* MgIr2In (space group Fm-3m): DFT-LDA calculated bandgap 0.00 eV
* TaCr2Mn (space group F-43m), (111) in-plane biaxial strain of -1.2%: PET-OMat-S (machine-learned potential) cell volume per atom 12.8 Å³/atom
* Ti2TaC3 (space group Immm): DFT (PBEsol) E_f -0.91 eV/atom
* tungstenite (WS2) (space group P6_3/mmc), +1.5% uniaxial deformation along [11-20]: rev-vdW-DF2 E_strained − E_unstrained 2.685 meV atom⁻¹, longitudinal stress in uniaxial tension (+) or compression (−) 3.252 GPa